Calculated properties

Calculations on Bi2Al3P3S3 (Pmm2) (on the lattice of In2Al3P3S3) with LAK yield a DOS within ~0.4 eV of EF of 0.105 states/eV per atom.
With mBEEF, we obtain for Sn6Ge5Si (P3m1) (-2.4% biaxial strain in the (0001) plane) a DOS within ~0.4 eV of EF of 0.196 states/eV per atom.
Calculations on Co6Sn5Al (Cmmm) (+3.6% biaxial strain in the (010) plane, other dimensions held) with PBEsol yield a DOS within ~0.4 eV of EF of 0.683 states/eV per atom, a DOS spin polarization near EF of -38.73 %, a largest local spin magnetic moment μ_spin of 0.785 μ_B, a strain energy Es of 32.02 meV/atom and an average in-plane stress (tensile positive) of 9.150 GPa.
Calculations on Hf4ZrS9Te (P3m1) with vdW-DF yield a DOS within ~0.4 eV of EF of 0.168 states/eV per atom.
With WC, we obtain for Pb4Zn2Se5Te (P-3m1) a DOS within ~0.4 eV of EF of 0.090 states/eV per atom.
With HSE06, we obtain for Mn4P3 (C2/m) a DOS within ~0.4 eV of EF of 0.382 states/eV per atom, a DOS spin polarization near EF of -6.45 % and a largest local spin magnetic moment μ_spin of 3.736 μ_B.
With GAM, we obtain for Ti3Nb4N7 (R-3m) (at 3 GPa) a DOS within ~0.4 eV of EF of 0.467 states/eV per atom.
With BEEF-vdW, we obtain for VSeS (Pm) (on the lattice of TaSeS) a DOS within ~0.4 eV of EF of 0.584 states/eV per atom, a DOS spin polarization near EF of 22.37 % and a largest local spin magnetic moment μ_spin of 1.084 μ_B.
Calculations on TiHf2VO8 (C222) (-1% biaxial strain in the (100) plane) with PBEsol yield a DOS within ~0.4 eV of EF of 0.291 states/eV per atom, a DOS spin polarization near EF of 90.00 %, a largest local spin magnetic moment μ_spin of 0.801 μ_B, a strain energy Es of 1.586 meV/atom and an average in-plane stress (tensile positive) of -1.999 GPa.
With r²SCAN, we obtain for Ca2YFe3O8 (P4/mmm) a DOS within ~0.4 eV of EF of 0.214 states/eV per atom, a DOS spin polarization near EF of -42.20 % and a largest local spin magnetic moment μ_spin of 4.056 μ_B.
Calculations on ordered InAs0.5P0.5 (P4/mmm) with HSE06 yield a DOS within ~0.4 eV of EF of 0.418 states/eV per atom.
With PBEsol, we obtain for ordered Mo0.5W0.5Si2 (P4/nmm) (+2% biaxial strain in the (001) plane, other dimensions held) a DOS within ~0.4 eV of EF of 0.120 states/eV per atom, a strain energy Es of 17.24 meV/atom and an average in-plane stress (tensile positive) of 10.05 GPa.
With PBEsol, we obtain for MnPtCuAl (F-43m) (spins tetrahedral) a DOS within ~0.4 eV of EF of 0.513 states/eV per atom and a largest local spin magnetic moment μ_spin of 3.483 μ_B.
With rVV10, we obtain for NbHfPt2Se8 (C2/m) (on the lattice of NbHfPt2S8) a DOS within ~0.4 eV of EF of 0.332 states/eV per atom.
With vdW-DF2, we obtain for Fe2Co7Pt3 (Cm) a DOS within ~0.4 eV of EF of 0.990 states/eV per atom, a DOS spin polarization near EF of -55.90 % and a largest local spin magnetic moment μ_spin of 2.714 μ_B.
With PBEsol, we obtain for Ba2HfBiO6 (P21/c) (on the lattice of Sr2HfBiO6) a DOS within ~0.4 eV of EF of 0.191 states/eV per atom.
With PBEsol, we obtain for W2Mo4AlGa (P-1) (P-1 order) a DOS within ~0.4 eV of EF of 0.432 states/eV per atom and an energy relative to the Pmmm ordering of -0.573 meV/atom.
Calculations on AgIr2Cu21 (P2/m) with EV93 yield a DOS within ~0.4 eV of EF of 0.451 states/eV per atom.
With optB86b-vdW, we obtain for WPd2Cu (Fmmm) a DOS within ~0.4 eV of EF of 0.772 states/eV per atom.
Calculations on In6S2Te7 (C2/m) with PBEsol yield a DOS within ~0.4 eV of EF of 0.327 states/eV per atom.
Calculations on Sr4Pd8Bi3Sb (Fmm2) with HSE06 yield a DOS within ~0.4 eV of EF of 0.317 states/eV per atom.
Calculations on Sc2NiIn8 (P4/mmm) with SG4 yield a DOS within ~0.4 eV of EF of 0.416 states/eV per atom.
Calculations on Pd3TaTeSe7 (Pm) (-1.2% uniaxial strain along [001]) with r2SCAN+SOC yield a DOS within ~0.4 eV of EF of 0.403 states/eV per atom.
With r²SCAN, we obtain for CoGaGe (Pnma) (-1.5% biaxial strain in the (001) plane) a DOS within ~0.4 eV of EF of 0.552 states/eV per atom, a strain energy Es of 3.525 meV/atom and an average in-plane stress (tensile positive) of -2.886 GPa.